DFT results

At the DFT-r2SCAN level, Sr₂Pt₈P [#38] shows a mean interband ε″ (800–2500 nm) of 44.

According to DFT-r2SCAN, Y₂NiRh₃ [#166] has a mean interband ε″ (800–2500 nm) of 56.

At the DFT-r2SCAN level, BaAlSn₂ [#63] shows a mean interband ε″ (800–2500 nm) of 19.

At the DFT-r2SCAN level, Pd₈Ga₂Sn [#12] shows a mean interband ε″ (800–2500 nm) of 35.

According to DFT-r2SCAN, Pd₅AuZn₄ [#123] has a mean interband ε″ (800–2500 nm) of 20.

According to DFT-r2SCAN, Ba4SrBi3O12 [Im-3m] has a mean interband ε″ (800–2500 nm) of 0.37.

At the DFT-r2SCAN level, ZrZnSi [#62] shows a mean interband ε″ (800–2500 nm) of 38.

At the DFT-r2SCAN level, ScSi [Cmcm] shows a mean interband ε″ (800–2500 nm) of 28.

At the DFT-r2SCAN level, BaRh₂IrGa₄ [#166] shows a mean interband ε″ (800–2500 nm) of 27.

According to DFT-r2SCAN, Ti₄Ag₃ [#139] has a mean interband ε″ (800–2500 nm) of 33.

According to DFT-r2SCAN, ZrTi₅Fe₆ [#65] has a mean interband ε″ (800–2500 nm) of 21.

According to r²SCAN+rVV10, Ti3TaTe8 [R-3m] has a mean interband ε″ (800–2500 nm) of 16.

According to DFT-r2SCAN, PrPtSn [#189] has a mean interband ε″ (800–2500 nm) of 21.

According to DFT-r2SCAN, BaMg2PdZn [P4/mmm] has a mean interband ε″ (800–2500 nm) of 11.

At the DFT-r2SCAN level, PdSnAs [#14] shows a mean interband ε″ (800–2500 nm) of 31.

According to DFT-r2SCAN, HfZr2Rh2CuAl3 [Amm2] has a mean interband ε″ (800–2500 nm) of 35.

According to DFT-r2SCAN, MgPd₈Te₂ [#12] has a mean interband ε″ (800–2500 nm) of 42.

According to DFT-r2SCAN, Zr₅Ge₂Te₂ [#64] has a mean interband ε″ (800–2500 nm) of 40.

At the DFT-r2SCAN level, Mg₂Pd₃Ag₃ [#47] shows a mean interband ε″ (800–2500 nm) of 34.

At the DFT-r2SCAN level, YCu₉Ga₂ [#141] shows a mean interband ε″ (800–2500 nm) of 53.

At the DFT-r2SCAN level, Cu₆Au₅In [#65] shows a mean interband ε″ (800–2500 nm) of 18.

According to DFT-r2SCAN, Hf₃MoAl₈ [#160] has a mean interband ε″ (800–2500 nm) of 39.

According to DFT-r2SCAN, LaCu6Au6 [Immm] has a mean interband ε″ (800–2500 nm) of 55.

According to DFT-r2SCAN, Zr4SnSi [P4/mcc] has a mean interband ε″ (800–2500 nm) of 33.